Computed values

We ran r2SCAN+rVV10 on the reaction PH2(tBu) → PH(tBu)* + H* (opening one of the surface's Si-Si bonds; PH2(tBu) = (tert-butyl)phosphine) on H-passivated Si(110) with a single H bonded to every outermost Si atom (surface cell area 1.25 nm²) and found that its length of the new P-Si bond in the product is 2.27 Å and its length of the new H-Si bond in the product is 1.49 Å.